Computed values

Os substituting for Fe in MnFeGe in Pmmn (1 in 8) was studied in r²SCAN, where its a equals 3.241 Å, its b lattice parameter equals 3.889 Å, its lattice parameter c equals 6.564 Å, its ⟨d⟩ from the doped site to its 10 NNs equals 2.608 Å and its relative change in volume per atom equals 3.095 %.
Within HSE06, Be substituting for C in SiC2N4 in Pn-3m (1 in 16) is found to have an a of 6.673 Å, a ⟨d⟩ from the doped site to its 2 NNs of 1.480 Å and a relative change in volume per atom of 1.654 %.
A Pb atom occupying a Sc lattice site (Pb_Sc) in cubic Sc2ZnO4 in #227 (1 in 8) was studied in r²SCAN, where its a equals 8.818 Å, its ⟨d⟩ from the doped site to its 6 NNs equals 2.311 Å and its relative change in volume per atom equals 3.165 %.
Pb substituting for Sn in Sc6AlSn in P4/mmm (1 in 4) was studied in r²SCAN, where its a equals 4.476 Å, its lattice parameter c equals 8.940 Å, its ⟨d⟩ from the doped site to its 12 NNs equals 3.220 Å and its relative change in volume per atom equals 0.372 %.
Within HSE06, monoclinic Cs2Al2P2S in #12 is found to have an a of 13.12 Å, a b lattice parameter of 3.978 Å, a lattice parameter c of 8.752 Å, a ρ of 3.498 g/cm³, an avg. NN distance rNN of 2.633 Å and a β angle of the conventional unit cell of 120.7 °.
triclinic P2WO8 in #2 was studied in r2SCAN+rVV10, where its a equals 5.148 Å, its b lattice parameter equals 6.901 Å and its lattice parameter c equals 8.114 Å.
Within r²SCAN, a P atom occupying an O lattice site (P_O) (next to 2 Mg and 4 Zn) in tetragonal Mg2ZnO3 in #139 (1 in 15) is found to have an a of 3.021 Å, a lattice parameter c of 13.18 Å, a ⟨d⟩ from the doped site to its 6 NNs of 2.309 Å and a relative change in volume per atom of 6.373 %.
Within HSE06, a Br atom occupying a Cl lattice site (Br_Cl) (site 5 of 5) in rhombohedral Li4CuCl5 in #160 (6.67% Br) is found to have an a of 3.888 Å, a lattice parameter c of 47.48 Å, a ⟨d⟩ from the doped site to its 4 NNs of 2.485 Å and a relative change in volume per atom of 1.223 %.
Within r²SCAN, tetragonal Hf4Mn in #87 is found to have an a of 7.805 Å and a lattice parameter c of 3.231 Å.
A Ge atom occupying a Si lattice site (Ge_Si) in tetragonal TiTa2Si2 in #127 (1 in 12) was studied in r²SCAN, where its a equals 6.636 Å, its lattice parameter c equals 3.500 Å, its ⟨d⟩ from the doped site to its 9 NNs equals 2.629 Å and its relative change in volume per atom equals 0.478 %.
Within HSE06, monoclinic ordered AgAlSe1.5Te0.5 in #5 is found to have an a of 12.66 Å, a b lattice parameter of 6.057 Å and a lattice parameter c of 6.169 Å.
Within r²SCAN, SrMg8Zn4 in C2/m is found to have an a of 11.30 Å, a b lattice parameter of 9.802 Å and a lattice parameter c of 5.621 Å.
monoclinic ordered Sn0.375Ge0.375Si0.25 in #6 was studied in r²SCAN, where its a equals 7.302 Å, its b lattice parameter equals 4.208 Å and its lattice parameter c equals 7.305 Å.
A (10-10) film of Au5Al (about 13 Å thick ({11-20} on the underlying hexagonal axes)) was studied in GGA-PBEsol, where its a equals 4.664 Å, its b lattice parameter equals 4.970 Å, its avg. NN distance rNN equals 2.744 Å and its height difference Δz between the highest and lowest atoms equals 11.30 Å.
Within r²SCAN, F substituting for O (site 4 of 4) in Sn3GeO8 in Pmmm (1 in 16) is found to have an a of 3.175 Å, a b lattice parameter of 6.620 Å, a lattice parameter c of 6.762 Å, a ⟨d⟩ from the doped site to its 3 NNs of 2.142 Å and a relative change in volume per atom of 3.234 %.
Within r²SCAN, monoclinic InGa6P2As5 in #8 is found to have an a of 17.48 Å, a b lattice parameter of 4.007 Å and a lattice parameter c of 9.819 Å.